Calculated properties

## substitutional Mg on the Ga site near the interface of SiO2 on the polar faces of GaN, at a depth of 3.5 Å in GaN, measured from interface 1 between its Ga face (0001) and SiO2
HISS results
remark: one site in one model; the same calculation in HSE06 missed its lab check
E(0/-1) − EV, with EV of GaN: 0.35 eV

## vacant O site near the boundary between Al2SiO5 and GaN(0001), GaN(000-1) N-face/amorphous Al2SiO5, interface 2, 2.5 Å into the Al2SiO5, site with 1 Al + 1 Si nearest neighbours
TASK results
remark: one site in one model; a metastable level in HSE06; a nearby site is lower; a lower state of another sort isn't counted; not converged with the cell's size; a lower structure may be missing; the same calculation in HSE06 missed its lab check
E(+2/+1) − EV, with EV of GaN: 2.05 eV

## V_N–S pair near the Si3N4/GaN heterointerface on the polar faces, at a depth of 1.4 Å in GaN, measured from interface 1 between its Ga face (0001) and Si3N4
TASK results
remark: one site in one model; one charge is only metastable; the same calculation in HSE06 missed its lab check
E(+1/-1) − EV, with EV of GaN: 3.63 eV